DFT results

Formula	Symmetry	System	Method	Remark	Surface energy σ [J/m²]
HfTiIr(103) surface	I4mm, tetragonal	-	r²SCAN	-	2.0
Sn6Se5(131) surface	C2/m, monoclinic	-	r2SCAN+rVV10	-	0.3
Ta2WOs(211) surface	Fm-3m, cubic	-	r²SCAN	-	3.5
Sr3AlN3	P63/m	(10-12) surface	r²SCAN	-	0.8
EuY2O4(311) surface	Fd-3m, cubic	-	r²SCAN	may be polar	1.2
Cu6TaNbS8	P-4m2	(001) surface	r²SCAN	-	0.5
Rh6Sn3B2Bi2(0001) surface	P-62m, hexagonal	-	r²SCAN	perhaps lowered by a distortion	0.5
Ba3CrS5(10-10) surface	P63/mcm, hexagonal	-	r²SCAN	-	0.5
Cs2SiSe4(110) surface	C2/m, monoclinic	-	r²SCAN	-	0.1
YIr2Si2(001) surface	I4/mmm, tetragonal	-	r²SCAN	-	1.7
TaMo3(010) surface	Immm, orthorhombic	-	r²SCAN	-	3.0
SrGa2S4(011) surface	Fddd, orthorhombic	-	r²SCAN	-	0.5
MgHgSi2As4(100) surface	I-4, tetragonal	-	r²SCAN	-	0.8
Tb3P2S(103) surface	Immm, orthorhombic	-	r²SCAN	-	0.8
perovskite CaZrS3(121) surface	Pnma, orthorhombic	-	r2SCAN+rVV10	-	0.8
Na2CrO4(010) surface	Cmcm, orthorhombic	no spin	r²SCAN	may be polar	1.2